Crystal & Space group & Case & Theory & Remark & Result \\
\hline
Ba4PbO5 & I4/mmm & - & SCAN & - & calculated band gap 1.4 eV \\
BaIn2Al2 & Imm2 & - & PBEsol+SOC & doubtful: it includes the strain energy of another functional's geometry & ΔH_f -0.3 eV atom⁻¹ \\
Zr4Al2CN & P-3m1 & -4.5% uniaxial deformation along [11-20] & DFT (PBEsol) & - & N(E) within ~0.2 eV of E_F 0.374 states/eV per atom; energy relative to the unstrained structure 26.69 meV/atom; uniaxial stress (+ tensile, − compressive) -11.53 GPa \\
Sn2Si3C2Ge3 & R3m & - & DFT (PBEsol) & - & N(E) within ~0.2 eV of E_F 0.177 states/eV per atom \\